Calculated properties

rev-vdW-DF2 run on In_4 on clean monoclinic HfO₂(1̄11), most stable configuration found, no reaction with the surface (remark: the same calculation in r2SCAN+rVV10 missed its lab check) finished: binding energy per atom against isolated adatoms (positive if bound) = 0.50 eV, energy to detach one atom as an isolated adatom = 0.82 eV, binding energy per atom against free atoms (positive if bound) = 1.82 eV, energy to split into adsorbed clusters of 2 and 2 atoms = 0.93 eV
PBE0-D3(BJ)//ωB97X-D3(BJ) run on the product complex of the gas-phase ligand exchange In(CH3)3 + AlI3 → In(CH3)2I + Al(CH3)I2, singlet (remark: not checked against measurements) finished: enthalpy at 298 K relative to the separated reactants = -171.4 kJ/mol
ωB97M-V//ωB97X-D3(BJ) run on gas-phase dissociative ionization e⁻ + Ir(EtCp)(C2H4)2 → Ir(C2H4)2 + EtCp⁺ + 2 e⁻ (remark: not checked against measurements; a ground state's spin is unsure) finished: thermochemical threshold energy at 0 K = 11.71 eV
r2SCAN+rVV10 run on α-cristobalite SiO2(101) with 4.9 single silanols per nm², etch step (*O)3Si(OH) + HF(g) + HF(g) → (*O)3SiF + HF(g) + H2O(g) (HF replacing OH, with a second HF as the proton's relay), 1.63 nm² cell (remark: this method missed its lab check on barriers) finished: activation barrier (from the adsorbed state) = 0.73 eV, transition-state energy (relative to the separated reactants) = -0.45 eV, reverse barrier (from the adsorbed products) = 1.32 eV, overall barrier (largest rise from any state to a later one, desorption included) = 1.42 eV
HSE06 run on zincblende Si₀.₅Ge₀.₅ in F4̄3m, no. 216, missing Si atom (V(Si)), an ordered alloy, charge -3, spin 1/2, about C2v symmetry, nucleus: Si with 4 Ge at 2.40 to 2.42 Å, 6.32 Å from the atom with the most spin, mean of 2 alike (remark: the isotropic part lacks core polarization) finished: isotropic ²⁹Si hyperfine coupling a = -11.5 MHz, axial ²⁹Si hyperfine coupling b (A∥ = a + 2b) = -2.19 MHz
r2SCAN molecular dynamics run on bare GaAs(110) surface, recoil ejection of As from the surface, PKA: outermost As with 3 As–Ga bonds to the surface, E_PKA = 7.916 eV, direction: outward normal, cell: 1.35 nm², temperature: 0 K, one trajectory finished: gain in potential energy (at 152.2 fs) = 6.47 eV, gain in potential energy (at 206.05 fs) = 6.70 eV
PBE0-D4//rev-vdW-DF2 run on solid Al(C14H26N3)(Me)2 (C14H26N3 has SMILES CC(C)(C)NCc1ccc(CNC(C)(C)C)[n-]1), molecular solid crystallizing in P1̄, primitive cell containing 2 formula units (remark: the same calculation in rev-vdW-DF2 missed its lab check on differences between like compounds) finished: static sublimation energy (no vibrations) = 123.3 kJ/mol, sublimation enthalpy at 298 K (estimated as the static energy minus 2RT) = 118.3 kJ/mol, D4 dispersion part of the static sublimation energy = 118.0 kJ/mol
r²SCAN run on non-crystalline InGaZnO₄ formed by cooling at 3 kelvin per picosecond, O atom (bonded to 1 In and 3 Zn; 2.88 Å from the defect) at an O vacancy holding one H (charge +1; as H on metal; the missing O was bonded to 3 Ga; nearest metals Ga at 1.6 Å, Ga at 2.1 Å, Ga at 2.7 Å, Ga at 2.8 Å and In at 3.3 Å) (remark: not checked against measurements; a learned potential made the glass; includes a lasting rearrangement of the glass; without the cell's charged background, about 0.2 eV higher per unit of positive charge; with the core hole its sign may differ) finished: initial-state O 1s binding-energy shift (relative to its element's mean in the defect-free film) = -0.09 eV, initial-state O 1s binding-energy shift (relative to the same atom without the defect) = -0.35 eV
rev-vdW-DF2 run on CH₃NC(CH₃)NCH₂ adsorbed on CsCl-type RuSi(110) with Ru/Si termination finished: shortest bond from adsorbate C to surface Ru = 2.21 Å, shortest bond from adsorbate N to surface Ru = 2.09 Å, shortest bond from adsorbate N to surface Si = 1.85 Å, longest C-N bond length within the adsorbate = 1.46 Å, C-C bond length within the adsorbate = 1.50 Å
HSE06 run on 4H-SiC in P6₃mc, no. 186, substitutional Ir impurity at the Si site (Ir(Si)), h configuration on the Si sublattice, M(q = -1) = 2 μ_B, M(q = -2) = 3 μ_B finished: transition level above valence band (-1/-2) = 2.80 eV, transition level below conduction band (-1/-2) = 0.34 eV
r²SCAN run on AlN in P6₃mc, no. 186, mode I cleavage on (112̄0), wurtzite phase, interplanar distance 1.55 Å at the cut, each surface terminated by Al and N (remark: on a k-mesh that may miss the band edges) finished: calculated band gap (at a rigid opening of 0.15 Å) = 4.82 eV, calculated band gap (at a rigid opening of 0.3 Å) = 4.68 eV, calculated band gap (at a rigid opening of 0.45 Å) = 4.50 eV, calculated band gap (at a rigid opening of 0.51 Å) = 4.42 eV, calculated band gap (at a rigid opening of 0.6 Å) = 4.29 eV, calculated band gap (at a rigid opening of 0.8 Å) = 3.98 eV
ωB97M-V//PBE0-D3(BJ) run on gas-phase reaction Ta(tBu)F4 → TaHF4 + Me2C=CH2 (remark: not checked against measurements) finished: activation enthalpy at 298 K (one step) = 132.5 kJ/mol, Gibbs energy of activation at 298 K and 1 bar (one step) = 137 kJ/mol, Gibbs energy of activation at 500 K and 1 bar (one step) = 140 kJ/mol, Gibbs energy of activation at 700 K and 1 bar (one step) = 144 kJ/mol
r2SCAN+rVV10 run on NiAl(110) slab, initially bare, with Cl surface coverage of 17.3 atoms per square nanometre, periodic surface cell, 0.92 nm² in area (remark: a rebuilt layer, which a real surface needn't reach) finished: mean Bader charge (added Cl bonded to 1 Al) = -0.80 e, mean Cl-Al bond length (added Cl bonded to 1 Al) = 2.079 Å
rev-vdW-DF2 run on Al(N(CH₃)₂)3* + ScI₃* → Al(N(CH₃)₂)3I* + ScI₂* on the Al/Sc-terminated Al₃Sc(111) surface (remark: this method puts whole depositions too far uphill) finished: reaction energy (each species adsorbed separately) = 0.95 eV
ωB97M-V/SMD//B3LYP-D4 run on sixth transition state in the aqueous cleavage of the Si-N bond of Si(NH2)3-NHSiH3 (a cluster model of silicon nitride) by HF with HCl, 3 further explicit waters, etchant at 1 mol/L, its parts already together, associative path; at this point: Si-N breaks finished: Si-N Wiberg bond order (bond to the leaving group) = 0.13, intrinsic atomic orbital charge on the central Si = 1.81 e, intrinsic atomic orbital charge on the leaving N = -1.00 e
transition-state theory on optB88-vdW//r2SCAN+rVV10 run on clean (0001) surface of ruthenium, bis(ethylcyclopentadienyl)ruthenium adsorbed on a full inhibitor layer of pivalic acid (bound by tBuCOOH → C5H9O2* + ½ H2; 3.8 per nm²), less one molecule per cell,, 1.57 nm² of surface per supercell (remark: not checked against measurements; the inhibitors move aside, over an unknown barrier; with estimated vibrations) finished: log10 of the rate constant of molecular desorption in s⁻¹ (150 °C) = 9.9, log10 of the rate constant of molecular desorption in s⁻¹ (250 °C) = 11.6, log10 of the rate constant of molecular desorption in s⁻¹ (350 °C) = 12.6